Calculated properties

Formula; Space group; System; Method; Remark; Result
rhombohedral manganese iron telluride (Mn2FeTe3); No. 167; at a pressure of 4 GPa; PBEsol; -; "electronic DOS in a window of about ±0.4 eV centered on the Fermi energy 1.072 states/eV per atom; spin polarization ratio near the Fermi energy -28.63 %; highest spin magnetic moment among all atomic sites 1.991 Bohr magnetons"
trigonal indium gallium aluminum phosphide (InGaAl2P4); No. 156; -; LDA; without LO-TO splitting; top zone-centre optical mode 450 cm-1